- BH on F/Mo(110) at an F precoverage of 10.7 atoms/nm², 1.12 nm² cell: rev-vdW-DF2 (remark: the layer rearranges into a higher form than its reference, and a lower one may exist; the layer has a lower arrangement that the search missed) shortest B-Mo distance (adsorbate B, surface Mo) 2.17 Å, boron–hydrogen bond length in the adsorbate 1.21 Å